compound; system; method; remark; result
atomic I on mixed-terminated (Co/Si) CoSi(100) precovered with 3.4 CO species per nm²; cell cross-section 1.17 nm^2; r²SCAN+rVV10//rev-vdW-DF2; "the same calculation in rev-vdW-DF2 missed its lab check on clean surfaces; the slab's lower magnetic state isn't used"; "adsorption energy ΔE_ads (exothermic negative) -2.85 eV; coverage-induced change in adsorption energy from the clean surface (positive if weaker) -0.06 eV"
CH3* on PF3-precovered Mo(110), 3.6 PF3 nm⁻²; cell cross-section 1.12 nm^2; r²SCAN+rVV10//rev-vdW-DF2; the same calculation in rev-vdW-DF2 missed its lab check on clean surfaces; "adsorption energy ΔE_ads (exothermic negative) -2.64 eV; coverage-induced change in adsorption energy from the clean surface (positive if weaker) 0.01 eV"
C2H4 adsorbed at the bare (110) facet of In0.5Ga0.5As; associative (non-dissociative) adsorption at 0.69 nm⁻²; r²SCAN+rVV10; "this method missed its lab check; the alloy is an ordered stand-in"; adsorbate binding energy Eb (more negative = stronger binding) -0.57 eV
HF on the Si-terminated ZrSi2(021) surface (axes c < a < b); -; RPBE//rev-vdW-DF2; the same calculation in rev-vdW-DF2 missed its lab check; adsorption energy ΔE_ads (exothermic negative) -0.14 eV